First-principles data

## orthorhombic Cr$_2$Si (Pnma, #62)
r²SCAN results
volume: 13.3 Å³ per atom

## Ru2AgP3 (P42/mmc)
r2SCAN+rVV10 results
net moment: 0.00 μB per atom

## (121)-oriented orthorhombic BaCu$_3$O$_4$ surface (Cmmm, #65)
r²SCAN results
surface energy: 0.85 J/m²

## cubic Mo$_3$Ti (Fm$\bar{3}$m, #225)
r²SCAN results
density: 8.96 g/cm³
cohesive energy: 5.50 eV/atom
states at Fermi level: 0.786 per eV per atom

## rhombohedral CuFeO$_2$ (R3c, #161)
r2SCAN+U results
magnetisation with spins free to turn: 0.00 T
lead of the lowest order, collinear or not, over parallel spins: 194 meV per magnetic atom

## monoclinic CGe$_2$ (C2/m, #12)
r²SCAN results
calculated band gap: 0.00 eV

## orthorhombic In$_3$N (Cmc2$_1$, #36)
r²SCAN results
energy of formation: 0.16 eV per atom

## CdTe
r2SCAN+rVV10 results
density: 5.75 g/cm³
energy above competing phases: -287 meV/atom
cohesive energy: 2.43 eV/atom
measured: density = 5.86 g/cm³ (300 K), cohesive energy = 99 kcal/mol

## triclinic HfMnMo$_2$ (P1, #1)
r²SCAN results
energy of formation: -0.07 eV per atom

## rhombohedral AgBiTe$_2$ (R$\bar{3}$m, #166)
r2SCAN+rVV10 results
energy of formation: -0.18 eV per atom

## orthorhombic As$_2$Mn$_5$Pt (Pmm2, #25)
r2SCAN+rVV10 results
remark: the magnetic order is undecided
net moment: 0.41 μB per atom

## orthorhombic Al$_9$Mn$_2$ (Amm2, #38)
r²SCAN results
largest atomic moment: 2.58 μB
magnetisation: 0.00 T
size of the spin polarisation at Fermi level: 0.00 %